First-principles data

amorphous-phase WO3, reaction W-O + H2 → W-H + H-O of one molecule with one W-O bond, product of attack on a representative 1.83 Å W–O bond, attacked W initially coordinated by 6 O, leaving O by 2 W at 112° to that bond by r2SCAN+rVV10 (remark: a learned potential made the glass; its cells are open ones, with large voids; reducing the cations instead may be far more favourable; the attacked bond doesn't fully break) -> d(W–O) between the attacked and leaving atoms 2.03 Å, distance between the attacked W and the attacking H of the molecule 1.70 Å, d(H_attacking–H_transferred) 2.29 Å, interatomic distance between the departing O and the migrating H 0.98 Å